Computed values

Q: What does r2SCAN+SOC give for La substituting for Ba in Ba2Zn6Sn3 in P31m (1 in 6) (remark: doubtful: it includes the strain energy of another functional's geometry)?
A: The substitution energy is -0.40 eV.

Task: estimate the DFT-PBEsol result for Ru substituting for Rh (next to 8 Mg and 4 Rh) in Mg2WRh3 in P4/mmm (1 in 12).
Answer: substitution energy 1.45 eV